Calculated properties

Sr2BiI (space group #166)
functional: PET-MAD-S 1.6 (machine-learned potential)
bulk modulus K: 21 GPa

Ca3Zn4 (space group #12), Li substituting for Zn (LiZn) (8-fold site), 1/20 substitution
functional: r2SCAN+SOC
D(E) averaged from about 0.4 eV below to about 0.4 eV above EF: 0.648 states/eV per atom

SrAu2ZnGa (space group #22)
functional: DFT (PBEsol)
atomic volume: 21.1 Å³/atom

SnPt3S4Se4 (space group #164), Cl substituting for S (ClS) (site 1 of 2), 1/16 substitution
functional: PET-MAD-S 1.6 (machine-learned potential)
remark: doubtful: it includes the strain energy of another functional's geometry
substitution energy E_sub: 0.41 eV

MnSb4Se7 (space group C2/m), neutral Sb vacancy (7-fold site), 36-atom cell
functional: r2SCAN+rVV10
remark: not the ground state
computed largest gap near EF: 0.381 eV
computed electronic gap between occupied and empty levels: 0.000 eV

Nb2Pd(100) surface (space group #69), 5.4 Å thick
functional: HSE06 hybrid DFT
D(E) averaged from about 0.2 eV below to about 0.2 eV above EF: 0.535 states/eV per atom

Y2AuZn5 (space group #11), neutral Y-on-Au antisite defect (YAu), 32-atom host supercell
functional: DFT (PBEsol)
D(E) averaged from about 0.4 eV below to about 0.4 eV above EF: 0.564 states/eV per atom

V3Cr2Ru(101) surface (space group #123), 5.5 Å thick
functional: DFT (PBEsol)
D(E) averaged from about 0.2 eV below to about 0.2 eV above EF: 1.044 states/eV per atom